{"compound": "wurtzite Si₀.₅Ge₀.₅", "system": "biaxial ε∥ = +2.4%, (0001) plane", "experiment": "Si0.5Ge0.5 (alloy, amorphous): optical gap 1.45 eV (film, hydrogenated a-Si,Ge:H, about 50 at.% Ge, glow discharge, Tauc plot)", "method": "WC", "theoretical band gap [eV]": 0.00}
{"compound": "BSi2As", "space_group": "I-42d", "system": "+1.5% biaxial strain in the (001) plane", "method": "DFT-PBEsol", "V/N [Å³ per atom]": 16.5}
{"compound": "tetragonal Al₃Mn₄Si", "space_group": "P4/mmm", "system": "biaxial ε∥ = +2.25%, (001) plane", "method": "SCAN+rVV10", "net spin moment [μ_B/atom]": 1.06}
{"compound": "tetragonal La₂NSnY", "space_group": "P4/mmm", "method": "DFT-PBEsol", "DOS near EF (about ±0.2 eV) [states/eV per atom]": 0.687, "isotropic shear modulus μ (Hill approximation) [GPa]": 47.15, "Young's modulus E in the Hill approximation [GPa]": 118.8, "second-order elastic constant C11 [GPa]": 157.4, "second-order elastic constant C12 [GPa]": 30.54, "second-order elastic constant C13 [GPa]": 52.41}